Simulation summary

1. Zn and Zr co-doped wurtzite AlN (16.7% and 16.7% of cation sites, respectively), (0001) film, -1% biaxial strain, one Al32Zn8Zr8N48 SQS: HSE06 on r2SCAN+rVV10 geometries (remark: this method missed its lab check) theoretical band gap Eg (counting any defect levels) 2.94 eV
2. aqueous conversion of [Ni(C3H4N2)(OH)(H2O)4]⁺ (octahedral, triplet, ligand bound by 1 ring N, protonated at ring N) to [Ni(C3H3N2)(H2O)5]⁺ (octahedral, triplet, ligand bound by 1 ring N), balanced by liquid water; ligand, in any protonation state: pyrazole: ωB97M-V/SMD//B3LYP-D4 with 12 explicit outer waters and a learned potential's vibrations (remark: not checked against measurements; unsure by about 10 kJ/mol) standard ΔG at 25 °C 23.0 kJ/mol
3. non-crystalline In–Ga–Zn oxide with [In]:[Ga]:[Zn] = 1:3:2, Zn atom (bonded to 5 O at 1.99 to 2.28 Å), defect-free quenched configuration #1: DFT-r2SCAN (remark: such values missed their lab check; a learned potential made the glass; the sign means little, as η is near 1) QCC C_Q for Zn-67 18.4 MHz, η (EFG) 0.93
4. gaseous MoI5⁻, triplet, anion of: molybdenum pentaiodide: ωB97X-D3(BJ) minimum Mo–I distance between central atom and ligand 2.585 angstrom, longest Mo(center)–I(ligand) distance 2.688 angstrom, I-Mo-I bond angle (min.) 90 °, ∠(I–Mo–I)_max 180 °
5. CoSi2 (Fm-3m), Pd(Si) center: RPBE + defect scattering theory (remark: not checked against measurements) residual resistivity per atomic percent in the dilute limit 25.9 μΩ cm per at.%
6. H-terminated GaN(000-1), reaction GaCH3(g) → GaCH3* (adsorption of a growth species), 3/4 ML H, 1.05 nm² supercell: HSE06-D3(BJ)//r2SCAN+rVV10 (remark: not checked against measurements) adsorption energy Ead (more negative means stronger binding) -1.42 eV
7. gas-phase reaction AsH2(OiPr) → AsH + iPrOH: transition-state theory on ωB97M(2)//PBE0-D3(BJ) (remark: not checked against measurements; the products need a change of spin) log10 of the high-pressure-limit unimolecular rate constant k∞ in s⁻¹ at 200 °C -9.9, log10 of the high-pressure-limit unimolecular rate constant k∞ in s⁻¹ at 300 °C -5.8, log10 of the high-pressure-limit unimolecular rate constant k∞ in s⁻¹ at 400 °C -3.0
8. m-HfO2(-111) fluorinated to 18.3 F atoms/nm², one impact of a neutral 25 eV H atom, incident along the normal, aimed at a point 0.1 Å from the highest Hf atom, on a line that passes 0.54 Å from F 1.8 Å above the top and 0.10 Å from Hf at the top, slab at 0 K, depths below the host's highest atom, negative above it: r2SCAN molecular dynamics (remark: one trajectory, not a mean) net potential-energy increase ΔEp after 16.7 fs 0.57 eV, net potential-energy increase ΔEp after 57.3 fs 1.06 eV
9. reaction SiHCH3* → CH3* + SiH* on Si/Ti-terminated C54-TiSi2(131) (axes a < b < c): r2SCAN+rVV10//rev-vdW-DF2 (remark: not checked against measurements) reaction energy with each species adsorbed separately 0.29 eV
10. amorphous SiO2 with 4.1 OH/nm², bis(cyclopentadienyl)dimethylhafnium adsorbed on a full inhibitor layer of (dimethylamino)trimethylsilane (bound by SiMe3(NMe2) + H* → SiC3H9* + C2H7N; 2.8 per nm²), less one molecule per cell,, A = 1.45 nm² per cell: transition-state theory on r2SCAN+rVV10 (remark: not checked against measurements; one patch of a glass that a learned potential made; the slab has a lower form; with estimated vibrations) Arrhenius parameter Ea of molecular desorption at 250 °C 0.66 eV, log10 of the prefactor of molecular desorption in s⁻¹ at 250 °C 17.8, 150 °C rate constant for desorption as the intact molecule, as log10(k/s⁻¹) 9.9, 250 °C rate constant for desorption as the intact molecule, as log10(k/s⁻¹) 11.4, 350 °C rate constant for desorption as the intact molecule, as log10(k/s⁻¹) 12.4
11. RuAl (Pm-3m), aluminum atoms randomly occupying ruthenium lattice sites, 6.1 defects per 100 lattice sites, i.e. 12% of the Ru sublattice: r2SCAN on PBEsol geometries density of states at the Fermi level 0.51 states/(eV atom)
12. a Ga dangling bond (backed by two As and one O) near the interface of Al2O3 on Ga-terminated GaAs(001), 0.5 Å into the GaAs from interface 2, the lower cation-terminated (001) face of GaAs against Al2O3, total charge +1, reaction: Ga-H + H on an anion → bare Ga + H2: DFT-r2SCAN (remark: one path at one site in one model; not checked against measurements) ETS − EIS 0.77 eV, reverse energy barrier 0.28 eV, ΔE_rxn 0.50 eV
13. tin ad-atom on a free-standing SnO sheet one layer thick: r2SCAN+rVV10+SOC (remark: such values missed their lab check) (2+/+) defect level above the top of the valence band -0.20 eV, (2+/+) defect level below the bottom of the conduction band 3.60 eV, charge-state transition energy E(+2/+1) on the absolute vacuum scale -6.06 eV, (+/0) defect level above the top of the valence band 1.51 eV, donor ionization energy (+/0) 1.89 eV, charge-state transition energy E(+1/0) on the absolute vacuum scale -4.35 eV
14. SrAu5 (P6/mmm), no grain boundaries, completely diffuse surface scattering, orientation average: PBEsol + a Boltzmann size-effect model (remark: not checked against measurements; its bulk resistivity comes from a calculation that missed its lab check) thin-film resistivity at 295 K and 5 nm thickness 30.8 micro-ohm cm, thin-film resistivity at 295 K and 10 nm thickness 22.9 micro-ohm cm, thin-film resistivity at 295 K and 20 nm thickness 18.6 micro-ohm cm, thin-film resistivity at 295 K and 50 nm thickness 16.0 micro-ohm cm
15. CH2(ads) → CH(ads) + H(ads) on Si-terminated Mo3Si(110): rev-vdW-DF2 (remark: this method missed its lab check) reaction barrier measured from the adsorbed reactant 0.49 eV
16. Zr(N(CH3)2)3 adsorbed on Si-terminated ZrSi2(021) (axes c < a < b): rev-vdW-DF2 q_ads (Bader) -0.22 e, ΔΦ upon adsorption (1 adsorbate per 1.53 nm²) -1.12 eV, highest harmonic vibrational frequency of the adsorbate 3013 1/cm
17. glassy InGaZnO4, 12 non-hydroxyl O atoms (those within 4 Å of the defect) at interstitial H (charge -1; as a hydroxyl; nearest metals Ga at 2.7 Å, In at 2.8 Å, In at 2.8 Å, Zn at 2.9 Å and In at 2.9 Å): DFT-r2SCAN (remark: not checked against measurements; a learned potential made the glass; it may ionize in a larger cell; metals trap two of the electrons, and in HSE06 such forms are almost never as stable as charge +1; without the cell's charged background, about 0.2 eV higher per unit of positive charge) average initial-state O 1s BE shift vs. the same atoms in the defect-free cell -0.13 eV
18. gaseous Fe(OH), name: hydroxoiron: ωB97X-D3(BJ) (remark: a ground state's spin is unsure) charge on the Fe atom from Hirshfeld population analysis (HPA) 0.28 e, Hirshfeld partial charge of the OH fragment -0.28 e, unpaired spin population on iron from Hirshfeld analysis 4.76, Hirshfeld spin population on the hydroxo ligand 0.24
19. MoSi2 (I4/mmm), unsupported nanowire of diameter 1.26 nm with its axis along [100], made, wire stoichiometry Mo10Si20, 30-atom 1D unit cell, axial current, 300 K, resolved by projection on spheres around the atoms: DFT-r2SCAN ballistic conductance projected onto the under-coordinated atoms, normalised to the total 87.0 %
20. c-Si (Fd-3m) at a substitutional Sn doping level of 3.9×10²⁰ cm⁻³ (atomic fraction 0.781%), periodic charge-neutral doping, pristine r2SCAN lattice constants, SOC not included: HSE06 on r2SCAN geometries (remark: not checked against measurements) ΔEV on doping (host-core aligned) 0.022 eV, Bloch spectral weight of the VB edge 98 %, Sn-projected weight of the valence-band edge 2.7 %, change in CBM energy due to doping, with the host atom cores as reference 0.000 eV, remaining spectral weight at the bottom of the conduction band 99 %, percentage contribution of tin to the conduction band minimum (CBM) 1.1 %
21. amorphous oxide of In and Zn in the atomic ratio 5:1, O atom (bonded to 3 In at 2.12 to 2.18 Å), defect-free quenched configuration #1: DFT-r2SCAN (remark: such values missed their lab check; a learned potential made the glass) ¹⁷O C_Q 5.87 MHz, η (EFG) 0.66
22. WF5···SiH3F product complex formed by gas-phase abstraction from WF6 by SiH3, in the doublet electronic state: ωB97X-D3(BJ) S − S(separated reactants) at 298 K and 1 bar -111.1 J/(mol K), overall charge on the first reactant's atoms by Hirshfeld (stockholder) partitioning -0.29 e, spin density summed over the first reactant's atoms 1.00
23. Al5Mo (R-3c), V(Al) center: DFT-r2SCAN (remark: not checked against measurements) activation volume of migration in the basal plane 1.6 Å3, effective attempt frequency from the Vineyard formula, within the basal plane 4.3 THz, modulus of the saddle-point imaginary phonon frequency for migration perpendicular to the c axis 3.3 THz
24. gaseous C2F5, name: pentafluoroethyl radical: CCSD(T)//ωB97X-D3(BJ) adiabatic ionization energy (AIE) 9.26 eV, EA_adiab 1.91 eV
25. an isolated pair of neutral H and Fe atoms, lowest electronic state found, relative to the separate atoms: scalar-relativistic CCSD(T) (remark: not checked against measurements) interaction energy ΔE_int at 0.05 Å 5224.8 eV, interaction energy ΔE_int at 0.07 Å 3309.9 eV, interaction energy ΔE_int at 0.1 Å 1961.7 eV, interaction energy ΔE_int at 0.125 Å 1385.6 eV, interaction energy ΔE_int at 0.15 Å 1029.4 eV, interaction energy ΔE_int at 0.2 Å 619.2 eV
26. Si0.5Ge0.5(100), with OH on each dimer's Si and H on its Ge, on alternate sides of the row, after replacing 1.6 OH per nm² by F, reaction OH(surface) + 1/2 F2(g) → F(surface) + 1/2 O2(g) + 1/2 H2(g), surface area of 1.23 nm² per cell: rev-vdW-DF2//r2SCAN+rVV10 (remark: r2SCAN+rVV10 missed its lab check on metals; one random arrangement of the alloy) mean energy change of the reaction on going from zero to this coverage -0.67 eV
27. gaseous Zn(dmae)2, name: bis(2-dimethylaminoethoxo)zinc: ωB97M-V without VV10//ωB97X-D3(BJ) dipole moment 4.20 D
28. 4-layer stack of H-MoTe2 in AbA BcB CbC AcA stacking, stacking listed bottom to top, anions in uppercase: HSE06 on r2SCAN+rVV10 geometries (remark: not checked against measurements) zone-center VBM energy with the top-side vacuum level set to zero -5.104 eV, proportion of the valence-band-edge state localised in layer 1 from the bottom 7 %, proportion of the valence-band-edge state localised in layer 2 from the bottom 43 %, proportion of the valence-band-edge state localised in layer 3 from the bottom 43 %, proportion of the valence-band-edge state localised in layer 4 from the bottom 7 %, E_CBM(0.60 Γ→K) − E_vac (top side) -3.767 eV
29. reaction Hdmap* → dmap* + H* on Al-terminated θ-CuAl2(001), Hdmap: 1-dimethylamino-2-propanol, dmap: 1-dimethylamino-2-propoxide: optB88-vdW//rev-vdW-DF2 (remark: not checked against measurements) reaction energy with each species adsorbed separately -1.41 eV
30. Ta (Im-3m), freestanding (111) thin film (t = 1.81 nm), thickness of 19 atomic planes: DFT-r2SCAN (remark: not checked against measurements; magnetic here, unlike the bulk, perhaps spuriously) energy ΔE above the bulk crystalline phase (T = 0 K) 0.364 eV per atom, excess energy per unit nominal surface area at 0 K 2.92 J m⁻²
31. amorphous Al2O3 with 7.2 OH/nm², (2,4-dimethylpentadienyl)(ethylcyclopentadienyl)ruthenium adsorbed, 1.11 nm² supercell, gas pressure 10 Pa: transition-state theory on r2SCAN+rVV10 (remark: not checked against measurements; one patch of a glass that a learned potential made; the slab has a lower form) common logarithm of the fraction of sites occupied by the intact molecule at equilibrium at 250 °C, disregarding reactions -3.3
32. Zn and Zr co-doped wurtzite AlN (8.33% and 8.33% of cation sites, respectively), (0001) film, +1% biaxial strain, one Al40Zn4Zr4N48 SQS: DFT (LDA) (remark: not checked against measurements) open-circuit LA velocity along c, vL^D 9.23 km s⁻¹